hybrid DFT (HSE06) gives a neutral vacancy on the Ag sublattice in AgCu3Al2 [#156] (54-atom cell, from the pure elements) (remark: doubtful: it includes the strain energy of another functional's geometry) a formation energy E_f of 0.35 eV.
DFT (r2SCAN) predicts that a neutral Zn interstitial in Cd5Zn3Se8 [Cm] (32-atom cell, from the pure elements) has a formation energy E_f of 1.96 eV.
DFT (r2SCAN) predicts that the neutral Sn self-interstitial in SnGeO2 [#129] (32-atom cell, from the pure elements) (remark: doubtful: it includes the strain energy of another functional's geometry) has a formation energy E_f of 5.18 eV.
DFT (PBEsol) gives a neutral Pt-on-Ag antisite (site 5 of 7) in PtPdAg14 [Amm2] (32-atom cell, from the pure elements) a formation energy E_f of 0.01 eV.